formula	symmetry	experiment	functional	remark	bulk modulus [GPa]
TiNbRu4NiAl3	Amm2, No. 38	-	PET-OMat-S (machine-learned potential)	-	195
cubic Sr2MgWO6	-	-	GGA-PBE	-	130
CsBaClBr2	P4/mmm, No. 123	-	GGA-PBE	-	15
Sn4GeC3	P-43m	-	PET-MAD-S 1.6 (machine-learned potential)	-	100
W2MoReS8	Pmm2	-	GFN1-xTB (tight binding)	doubtful: it relaxed to a cell whose proportions differ from the given one's by over 8%	56
In2GaAlO6	P-6m2, No. 187	-	GGA-PBEsol	-	184
ReMoO6	P4mm	-	SevenNet-0 (machine-learned potential)	-	151
Pb3Sn3STe5	Pmmm	-	GGA-PBE	-	41
Cu	Fm-3m	bulk modulus 139 GPa (single crystal, from elastic constants)	GGA-PBEsol	-	166
NbTi3Si4	Pmmm, No. 47	-	PET-OMAD-S (machine-learned potential)	-	139
Ta2Ga3	P4/m, No. 83	-	PET-OMat-S (machine-learned potential)	-	136
CoCu2Al	R3m	-	EAM (force field)	-	88